Calculated properties

Crystal & Symmetry & Method & ρ$_{calc}$ [g/cm3] & E$_{compound}$ − E$_{competing}$ phases [meV/atom] & Cohesion energy [eV per atom] & DOS at the Fermi level [per eV per atom] \\
\hline
Ba$_2$Bi & I4/mmm & r2SCAN+rVV10 & 6.02 & 21 & 3.33 & 0.41 \\